Calculated properties

Compound & Space group & Method & Energy of formation [eV/atom] \\
\hline
Zn5Rh6Mo & #65 & r²SCAN & -0.43 \\
Rh2Sc7Te2 & #44 & r²SCAN & -0.90 \\
Ta3HfCa4N8 & #166 & r²SCAN & -1.53 \\
Mg3Y2La3 & #71 & r²SCAN & -0.07 \\
FeRb2Se2 & #72 & r2SCAN+rVV10 & -1.04 \\
Ir3Ta & #194 & r²SCAN & -0.74 \\
Ga9Pt4Sc11 & #65 & r²SCAN & -0.90 \\
PdCa5 & #51 & r²SCAN & -0.25 \\
ZnRuFe2C & #123 & r²SCAN & 0.09 \\
BiBa6Se2At3 & #12 & r2SCAN+rVV10 & -1.77 \\
In3Rh9Y3Si2 & #189 & r²SCAN & -0.88 \\
GaPt6Hf & #123 & r²SCAN & -0.83 \\
PtI2Cl2 & #65 & r2SCAN+rVV10 & -0.45 \\
TiCe2Cs2S6 & #12 & r2SCAN+rVV10 & -1.91 \\
Ta2InSe2S2 & #44 & r²SCAN & -0.98 \\
NiFeTa & #74 & r²SCAN & -0.12 \\